{"compound": "BrF5Pb2Ra", "space_group": "P4/nmm", "method": "r2SCAN shifted to the HSE06 gap + SOC", "onset of direct absorption at 1 per μm [eV]": 4.16, "theoretical onset above band gap [eV]": 0.27, "onset of direct absorption at 10 per μm [eV]": 4.58, "direct absorption at 589 nm [per μm]": 0.00, "efficiency of an ideal solar cell 0.5 μm thick by direct absorption [%]": 0.0}